Calculated properties

With HSE06-D3(BJ)//r²SCAN+rVV10, we obtain for the etch step (*Si)(*SiH)2SiCl + Cl2(g) → (*SiH)2SiCl2 + *SiCl (Cl2 breaking the Si-Si back bond) on slab of Si(110) whose top-layer atoms are each capped with one H (in-plane cell area of 1.25 nm²) (remark: not checked against measurements) a reaction energy (from the separated reactants to the product) of -2.33 eV. Calculations on a near-interface Si dangling-bond defect backed by one Si and two O in SiO2 on Si(001) (model 2) (0.9 Å into the amorphous SiO2 from interface 1, total charge 0, reaction: Si-F + H2O → Si-OH + HF) with r²SCAN+rVV10 (remark: one path at one site in one model; the products have a lower arrangement; not checked against measurements) yield a reverse barrier of 0.86 eV and a reaction energy (final less initial state) of 0.43 eV.